DFT results

formula	symmetry	case	method	result
cubic Cs2TlMnCl6	Fm-3m	(1 1 0) surface plane, film thickness 7.5 Å	r2SCAN+rVV10	highest spin magnetic moment among all atomic sites 3.742 μB
cubic TiAl12	Im-3	-	PET-OMat-S (machine-learned potential)	longitudinal acoustic velocity (polycrystalline average) 6.532 km/s; isotropic aggregate VS 3.368 km/s; Debye temperature from elastic constants 435.5 K
tetragonal SrNiGe3	I4mm	Fe at the Ni position, site fraction 1/5	GGA-PBEsol	average DOS within approximately ±0.4 eV of the Fermi level 0.371 states/eV per atom
Y2TaNbN4O2	Pm	-	PBEsol+DMFT	largest long-lived d-shell local moment in the paramagnetic state 0.045 μB; largest equal-time local magnetic moment of any d shell 1.479 μB